compound & space group & functional & energy of mixing from Li2Se and Li2S in the Fm-3m structure [meV/atom] \\
\hline
Li4SeS & P4/mmm & MS2 & 6.752 \\